DFT results

Calculations on interstitial F next to interstitial F in diamond cubic Si (Fd-3m) with hybrid DFT (HSE06) (remark: shallow levels aren't counted) yield a highest stable charge of 2 e and a lowest stable charge of 0 e.
Calculations on the (111) surface of double perovskite Ba2ScNbO6 (Fm-3m) (ending in half a plane of Sc over BaO3) with DFT (r2SCAN) yield a surface energy of 1.59 J/m².
Calculations on an antimony substitutional on tellurium (Sb_Te) in Ba2Ge2Te5 (Pna2_1) (Wyck. 4a, frac. coords. 0.06 0.68 0.95) with r2SCAN+rVV10 with HSE06 band edges yield an emission width at 300 K (electron capture at charge 0) of 0.24 eV.
With DFT (r2SCAN), we obtain for the TiTa3N4(211) surface (Pm-3m) (half a plane of Ta2N2 termination above TiTaN2) a tensile surface stress averaged over directions of 0.9 N/m.
With r2SCAN+rVV10 with HSE06 band edges, we obtain for a tellurium-on-aluminum antisite defect (Te_Al) in AuAlTe2 (Ibam) (growth conditions giving the lowest defect formation energy) a formation energy with Fermi level at valence band top (charge +2) of 2.01 eV, a formation energy with Fermi level at valence band top (charge +1) of 1.49 eV, a formation energy with Fermi level at valence band top (charge 0) of 1.94 eV, a formation energy with Fermi level at valence band top (charge -1) of 2.83 eV, a formation energy with Fermi level at valence band top (charge -2) of 4.52 eV and a formation energy with Fermi level at valence band top (charge -3) of 6.34 eV.
With hybrid DFT (HSE06), we obtain for the FeSc2S4(110) surface (Fd-3m) (half a plane of ScS2 termination above FeScS2, from the bulk band edges) an electron affinity of 4.23 eV.
With r2SCAN with HSE06 band edges, we obtain for a silicon-on-magnesium antisite defect (Si_Mg) in CaMg3SiN4 (I4_1/a) (at (0.03, 0.09, 0.56), Wyckoff 16f) (remark: further charges may be stable) an emission width at 300 K (hole capture at charge +1) of 0.62 eV.
Calculations on the Pd5InSe(101) surface (P4/mmm) (Pd termination above Pd and Pd) with DFT (r2SCAN) yield a work function of 4.23 eV.
With DFT (r2SCAN), we obtain for an isolated Sr solute atom in tetragonal Mo5Si3 (I4/mcm) (remark: it replaces Mo; with a chemical potential of -0.31 eV for the replaced atom) a heat of solution from its element of 3.77 eV.
With r2SCAN with HSE06 band edges, we obtain for N on O's site in Na14Cd2O9 (P-3) (site 6g at 0.04 0.69 0.66) a zero phonon line (hole capture at charge -1) of 2.56 eV, a relaxation energy (hole capture at charge -1) of 0.65 eV, a mean phonon energy (hole capture at charge -1) of 44 meV, a lower bound on the Huang Rhys factor (hole capture at charge -1) of 14.7, a classical barrier to nonradiative capture (hole capture at charge -1) of 1.42 eV and an emission peak if radiative (hole capture at charge -1) of 1.91 eV.
Calculations on the AsTeSe4(201) surface (C2/m) (half a plane of Te termination above Se) with r2SCAN+rVV10 yield a tensile surface stress averaged over directions of -1.5 N/m.
Calculations on a complex of a zirconium substitutional on aluminum and a nitrogen vacancy (Zr_Al–V_N) in wurtzite AlN with hybrid DFT (HSE06) (remark: shallow levels aren't counted) yield a highest stable charge of 3 e and a lowest stable charge of -2 e.